HfZrW4 (space group F-43m)
functional: r²SCAN
remark: doubtful: it includes the strain energy of another functional's geometry
formation energy: -0.15 eV/atom

LaSbTe (space group P4/nmm)
functional: PET-OMAD-S (machine-learned potential)
formation energy: -1.14 eV/atom

FeCoPd4 (space group Cm)
functional: SevenNet-0 (machine-learned potential)
formation energy: 0.01 eV/atom

NaLiNb2O6 (space group R3)
functional: r2SCAN+rVV10
remark: doubtful: it includes the strain energy of another functional's geometry
formation energy: -2.68 eV/atom

scandium monogermanide (ScGe) (space group Cmcm)
functional: GGA-PBE
formation energy: -0.83 eV/atom

GeBi2Te4 (space group R3m)
functional: MS2
remark: doubtful: it includes the strain energy of another functional's geometry
formation energy: -0.15 eV/atom
measured: GeBi2Te4 (R-3m): formation enthalpy = -149.8 kJ/mol (298 K, EMF)

Cd5HgS5Se (space group P31m)
functional: GGA-PBEsol
formation energy: -0.56 eV/atom

ScGe2SbTe5 (space group P3m1)
functional: rVV10
formation energy: -0.40 eV/atom

Pd4Te3S5 (space group R3)
functional: r²SCAN
remark: doubtful: it includes the strain energy of another functional's geometry
formation energy: -0.24 eV/atom

In3GaTeSe3 (space group Cm), nanosheet, 1 layer
functional: PBE+D3
remark: doubtful: it includes the strain energy of another functional's geometry
formation energy: -0.43 eV/atom

tetragonal indium monotelluride
functional: DFT-LDA
formation energy: -0.27 eV/atom
measured: formation enthalpy = -17.2 kcal/mol, or -0.373 eV/atom (298 K)

rock-salt YBi (space group Fm-3m)
functional: GGA-PBE
remark: doubtful: it includes the strain energy of another functional's geometry
formation energy: -0.91 eV/atom
measured: formation enthalpy = -44 kcal/mol (NaCl type)